Simulation summary

Crystal	Space group	System	Method	Electron affinity [eV]
Pb₂SSe	#31	(100) surface, slab thickness = 6.4 Å	DFT (PBEsol)	3.98